Simulation summary

r2SCAN run on Pt12NiFe6 (R-3) finished: density of states at the Fermi energy = 0.78 per eV per atom
r2SCAN run on In2YCa (P4/mmm) finished: density of states at the Fermi energy = 0.47 per eV per atom